HSE06 at r²SCAN's lattice predicts that the phosphorus-sulfur pair (P_In–S_P) in ZB indium monophosphide (charge +1, C3v symmetry, local vibrational mode: the 3rd highest of 6 found about its light atoms, 2-fold degenerate, in a phonon gap) (remark: its lab check passed, but had no case like this; further local modes may be missing) has a harmonic vibrational frequency (64-site supercell, single k-point) of 286 cm^-1. PBE0-D3(BJ)/SMD//B3LYP-D4 predicts that neutral In–Sb bond hydrolysis in In(OH)2(H2O)–SbH2 (InSb cluster model) in water (3 further explicit waters, in pure water, hydrolysis) (remark: this method missed its lab check; B3LYP-D4 and ωB97M-V disagree, so the saddle may be misplaced; the metal has fewer neighbors than in many solids, so may react far more easily than its film; the metal may hold too few waters; ωB97M-V's barriers on metals are below measured ones) has a log₁₀(k_TST/s⁻¹) per bond (pure H₂O, 25 °C) of -10.6. r²SCAN+rVV10 gives CH4/Si(111)-(2×2) adatom/rest-atom reconstruction (bare) (coverage 0.65 per nm², intact) a minimum non-bonding separation of adsorbate H from surface Si of 3.38 angstrom and a largest change in C-H bond length on adsorption of 0.003 angstrom. r²SCAN ΔSCF on r²SCAN+rVV10 geometries gives an O atom (in C2F3O2; bonded to C; accepting an H bond from O) of the adsorbed product of the step OH* + CF3COOH → O2CCF3* + H2O on rutile SnO2(110) hydroxylated to 4.7 terminal OH and 4.7 bridging OH per nm² (coverage 0.78 per nm²) (remark: its lab check passed, but had no case like this; the product may have lower forms) a binding energy E_b of the oxygen 1s level with respect to the vacuum level of the surface without adsorbates (calibrated to one measured line) of 537.40 eV, a XPS chemical shift of O 1s from the substrate component of 1.40 eV, an O 1s CLS in the initial-state approximation, relative to the substrate peak of 0.08 eV and a screening component of the substrate-referenced oxygen 1s binding-energy shift of 1.32 eV. rev-vdW-DF2 predicts that gaseous Fe(C5H4Br)(C5H5) (C5H4Br has SMILES Brc1ccc[cH-]1) (from the crystal with space group P21/c, 8 formula units per primitive cell) has a μ of 1.89 D and an average Fe–C bond length of 2.031 angstrom. PBEsol on r²SCAN geometries gives the recoil ejection of Hf from the surface of amorphous HfO2 with 6.7 OH per nm² (kick along the outward normal to the Hf atom, which has 7 Hf-O bonds to the surface and lies 4.27 Å below the highest atom, 1.19 nm² cell at 0 K) (remark: not checked against measurements; a learned potential made the glass) an unrelaxed binding energy of Hf (cost of removal as a neutral atom, all atoms fixed) of 24.66 eV. HISS gives O_i defect in amorphous In-Ga-Zn oxide, cation ratio In:Ga:Zn = 3:1:1 (at a site where it rests at charge 0 as a peroxide ion, with O bonded to Zn at 1.97 Å, Ga at 2.04 Å, and O bonded to In at 2.09 Å, In at 2.19 Å, Fermi level at the conduction band minimum, against ½O2) (remark: a learned potential made the glass; not checked against measurements, and a related check on crystals missed; one site in one model; includes a lasting rearrangement of the glass) a formation energy of the defect in the -2 charge state of -1.32 eV. rev-vdW-DF2 gives the band of the O-H stretch of hydrogen-bonded OH bonded to Si (the lower in wavenumber of 2 such; one mode per cell) at the reacting site after the step O-H* + Hf(NMe2)4 → O-Hf(NMe2)3* + HNMe2 on β-Si3N4(0001) with 6.0 OH and 6.0 NH per nm² (1.5 nm² cell) (remark: such values missed their lab check in r2SCAN+rVV10; the product may have lower forms) an ω_harm of 3274 cm^-1. rev-vdW-DF2 predicts that the WSSe/BP bilayer (WSSe as Se-W-S from the bottom, BP uppermost) in AbA Ac stacking (sites lettered from the bottom, anions in capitals, strained to a common lattice) (remark: not checked against measurements) has a dipole potential step (upper vacuum relative to lower vacuum) of -609.3 mV. r²SCAN gives a Ga atom (bonded to 4 O; 3.29 Å from the defect) at an O vacancy with one H 4.2 Å away (charge -1; as H on metal; the missing O was bonded to 2 In, 1 Ga and 1 Zn; the metals nearest to the vacant site are In at 1.6 Å, In at 2.0 Å, Zn at 2.2 Å, Ga at 3.3 Å and Ga at 3.4 Å) in InGaZnO4 (amorphous) (remark: not checked against measurements; a learned potential made the glass; metals trap two of the electrons, and in HSE06 such forms are almost never as stable as charge +1; without the cell's charged background, about 0.2 eV higher per unit of positive charge; with the core hole its sign may differ) an initial-state chemical shift of the Ga 1s binding energy from its mean in the defect-free film of -0.29 eV and an initial-state chemical shift of the Ga 1s XPS binding energy from the same atom's defect-free value of -0.03 eV. r²SCAN-D4/SMD//B3LYP-D4 predicts that the aqueous cleavage of the Si-O bond of Si(CH3)(OH)2-OSi(OH)3 (a cluster model of a low-k organosilicate) by water (helped by NH3) (3 further explicit waters, etchant at 1 mol/L, associative path) (remark: this method missed its lab check; the change with temperature is unreliable) has a lg(k/s⁻¹) per bond from Eyring theory at 80 °C and c(etchant) = 1 mol/L of 1.4. B3LYP-D4/C-PCM gives the intermediate in the aqueous oxidation of the Si-Si bond of Si(OH)2-Si on an edge of a ten-atom cage cut from silicon and capped with H, as on a (100) face (a cluster model of silicon) by H2SO5 (3 further explicit waters, etchant at 1 mol/L, its parts already together, multistep oxidation; at this point: adduct) a Si–Si distance to the leaving group of 2.352 angstrom. HSE06+D3(BJ)//r²SCAN+rVV10 predicts that a cluster of 4 niobium atoms on a silanized, (101)-oriented α-cristobalite SiO2 substrate with 2.4 trimethylsilyloxy and 2.4 OH groups per square nanometre (lowest form found, unreacted with the surface) (remark: the same calculation in r2SCAN+rVV10 missed its lab check; an atom lies within the surface; may include a change of the surface itself; rests on an intact structure that is metastable against reacting with the surface) has an energy per atom to break the cluster up completely into isolated adatoms on the surface of 2.41 eV. rev-vdW-DF2 predicts that SiH4 adsorbed on Si-terminated NiSi2(111) precovered with 13.0 Ni per nm² (1.15 nm² cell) has a minimum bond length from adsorbed-species silicon to surface nickel of 2.36 angstrom, a minimum Si(ads)-Si(surf) bond distance of 2.85 angstrom, a minimum bond length from adsorbed-species hydrogen to surface nickel of 1.52 angstrom and a r_max(Si–H), adsorbate-internal bonds of 1.82 angstrom. PBEsol ΔSCF on r²SCAN geometries gives the lithium-silicon pair (Li_Ga–Si_Ga) in beta-gallium sesquioxide [C2/m, #12] (charge -1, on the Ga site with 4 O at 1.84 to 1.87 Å and the Ga site with 6 O at 1.94 to 2.07 Å, atom: Li with 6 O at 2.00 to 2.25 Å, part of the defect) (remark: such values missed their lab check, which had only other elements) a Li 1s XPS chemical shift vs. Li on the Ga site (q = -2) of 0.52 eV. HSE gives a regular Si-Si bond adjacent to the SiO2-on-relaxed-Si0.25Ge0.75(001) interface (1.3 Å into the Si0.25Ge0.75 from interface 2, at a site bonded to 1 Ge + 2 O + 1 Si) (remark: one site in one model) a total spin magnetisation in charge state 0 of 0.00 Bohr magnetons and a shortest distance across the site, Si-Si (charge state 0) of 2.34 Å.